First-principles data

[hybrid DFT (HSE06)] Ge5S2Se2Te (space group R3m), (11-20) surface, 3.9 Å film: EA = 3.73 eV